First-principles data

According to DFT-LDA, Ti$_{3}$ZnAl$_{2}$(110) surface (P4/mmm, tetragonal) (7.9 Å slab) has a work function of 3.68 eV. According to HSE12s, Sc$_{3}$Ga(311) surface (Pm-3m, cubic) (7.8 Å slab) has a work function of 3.36 eV. At the MS0 level, niobium oxide arsenate(100) surface (P4/n, tetragonal) (6.6 Å slab) shows a calculated band gap of 3.38 eV. At the HSE06 hybrid DFT level, Ge5Si (P2/m) shows a calculated widest gap near the Fermi level of 0.938 eV and a calculated gap between filled and empty levels of 0.938 eV. According to PBEsol+DMFT, Ge-site Ga in manganese metagermanate (C2/c, monoclinic) (substituted fraction x = 1/8) (remark: not the ground state) has a largest lasting moment of a d shell in the paramagnet of 4.860 μB and a largest instantaneous moment of a d shell of 4.874 μB. At the r2SCAN meta-GGA level, TaMn$_{4}$Al$_{3}$ (P4/mmm, tetragonal) shows a magnetic moment of 1.39 μB/atom. According to r²SCAN+rVV10, a neutral Te vacancy defect in TaMoSe$_{3}$Te (Pmm2, orthorhombic) (simulation box of 24 atoms) (remark: doubtful: the cells may differ in a second way, such as a distortion that only some of them made, so their differences needn't come from the stated change) has a density of states within about 0.4 eV of the Fermi level of 0.459 states/eV per atom. According to DFT (PBEsol), CsAuTe(001) surface (Pmma, orthorhombic) (14.5 Å slab) has a surface energy of 0.09 J/m2. According to HSEsol+SOC, BaPd$_{2}$Ga(11-20) surface (R-3m, rhombohedral) (6.6 Å slab) (remark: doubtful: it includes the strain energy of another functional's geometry) has a surface energy of 0.92 J/m2. According to DFT (PBEsol), a neutral Sn vacancy defect in AgAu$_{3}$Sn (C2/c, monoclinic) (simulation box of 30 atoms) has a density of states within about 0.4 eV of the Fermi level of 0.307 states/eV per atom. According to BLYP, Hf$_{2}$ZrCu$_{5}$ (I4/mmm, tetragonal) has a calculated band gap of 0.00 eV. According to r²SCAN+D3(BJ)-ATM, Au substituting for Ta in Ta2O5 (Cmmm) (1 in 8) has a substitution energy of 13.13 eV. According to HSE06 hybrid DFT, Pb-site Sn (next to 2 S and 4 Se) in ordered PbS$_{0.5}$Se$_{0.5}$ (Cmmm, orthorhombic) (3.12% Sn-doped) (remark: doubtful: the cells may differ in a second way, such as a distortion that only some of them made, so their differences needn't come from the stated change) has a lattice constant a of 8.614 Å, a lattice constant b of 12.12 Å, a lattice constant c of 8.593 Å, a mean distance from the doped site to its 6 nearest neighbours of 3.025 Å and a change in volume per atom of 0.223 %. According to mBEEF, Mo-site Cd in TaMoN (P4/nmm, tetragonal) (substituted fraction x = 1/8) (remark: doubtful: it includes the strain energy of another functional's geometry) has a substitution energy of 3.08 eV. According to rev-vdW-DF2, Sr$_{4}$IrO$_{6}$ (R-3c, rhombohedral) has a largest spin moment on one atom of 0.575 μB. At the HSE06 hybrid DFT level, AuAgGe$_{4}$P$_{4}$ (P2/c, monoclinic) shows a calculated band gap of 0.00 eV.